| Formula | Space group | Functional | Energy of Mn²⁺'s emission from r2SCAN+U [eV] |
|---|---|---|---|
| orthorhombic MgCd2S3 | No. 36 | r2SCAN+U, scaled to measurement | 2.29 |
| trigonal CdZrTeO6 | No. 149 | r2SCAN+U, scaled to measurement | 2.33 |
| orthorhombic AgMg2InSe4 | No. 31 | r2SCAN+U, scaled to measurement | 2.18 |
| Mg3ZnS4 | Pm-3m | r2SCAN+U, scaled to measurement | 1.54 |
| Ag2Cd3Cl8 | C2/m | r2SCAN+U, scaled to measurement | 1.82 |
| MgAl2GeN4 | I-42m | r2SCAN+U, scaled to measurement | 2.28 |
| rhombohedral La2MgGeO6 | No. 148 | r2SCAN+U, scaled to measurement | 1.67 |
| monoclinic Ba2SrTeO6 | No. 12 | r2SCAN+U, scaled to measurement | 2.40 |
| orthorhombic Mg2GeO4 | No. 62 | r2SCAN+U, scaled to measurement | 1.90 |
| rhombohedral MgZrO3 | No. 148 | r2SCAN+U, scaled to measurement | 1.86 |
| rhombohedral MgScAlO4 | No. 160 | r2SCAN+U, scaled to measurement | 1.84 |
| orthorhombic MgSn2O3 | No. 62 | r2SCAN+U, scaled to measurement | 1.81 |